First-principles data

Crystal & Space group & Method & Computed energy band gap [eV] \\
\hline
orthorhombic Ca2 Cu1 Fe1 O4 & Cmmm & r2SCAN & 0.00 \\